Computed values

amorphous Si3N4 slab terminated by F (4.3 per nm²) and NH (4.3 per nm²), reaction RuO4 → RuO4* (with its Ru=O added across a bond of the surface's Si, which opens), 1.16 nm² of surface per supercell by r2SCAN+rVV10 (remark: one patch of a glass that a learned potential made; the slab has a lower form) => q_B(reacting Si, TS) from Bader charge analysis 3.21 e, q_B(reacting N, TS) from Bader charge analysis -1.77 e, q_B(reacting Ru, TS) from Bader charge analysis 2.36 e, q_B(reacting O, TS) from Bader charge analysis -1.05 e
amorphous SiO2 with a surface OH concentration of 4.1 × 10¹⁴ cm⁻², etch step (*O)3Si(OH) + HCl(g) → (*O)2SiCl(OH) + *OH (HCl breaking the Si-O back bond), site with one Si atom initially bonded to four O atoms (1.60, 1.63, 1.64, 1.64 Å), 1.45 nm² surface cell by r2SCAN+rVV10 (remark: one patch of a glass that a learned potential made; one site of one small amorphous model; the surface is metastable, as it has a lower form) => Bader charge of the reacting Si atom in the activated complex 3.29 e, Bader charge of the reacting O atom in the activated complex -1.58 e, Bader charge of the reacting Cl atom in the activated complex -0.71 e, Bader charge of the reacting H atom in the activated complex 0.65 e